First-principles data

| formula | case | functional | remark | binding energy (positive if bound) relative to interstitial H 4.9 Å into the 4H-SiC (Fermi level at the VBM of 4H-SiC) [eV] | binding energy (positive if bound) relative to interstitial H 4.9 Å into the 4H-SiC (Fermi level at mid-gap of 4H-SiC) [eV] | binding energy (positive if bound) relative to interstitial H 4.9 Å into the 4H-SiC (Fermi level at the CBM of 4H-SiC) [eV] |
|---|---|---|---|---|---|---|
| a C dangling bond (backed by three Si) with added H near the interface of nitrided SiO2 on the polar faces of 4H-SiC | 1.0 Å into the 4H-SiC from interface 2, the C face, (000-1), of 4H-SiC against nitrided SiO2 | HSE06 | one site in one model; a lower structure may be missing; this method missed its lab check | 2.66 | 4.23 | 1.67 |